Simulation summary

* MgZnCl4 in C2/m, #12, two-dimensional structure, number of layers: 4: HSE06@PBE electron affinity 3.02 eV
* InAlP2 in P-4m2, (100) surface, 10.0 Å film: DFT (LDA) electron affinity 4.57 eV
* delafossite CuInO2, (11-20)-oriented surface, thickness t = 8.4 Å: DFT-HSE06 electron affinity 3.86 eV
* ferroelectric orthorhombic ZrO2, (100)-oriented surface, thickness t = 7.9 Å: DFT-PBE (remark: doubtful: a label or description may not fit the structure that was computed) electron affinity 3.47 eV; vs experiment: ZrO2 (phase not stated): electron affinity 2.5 eV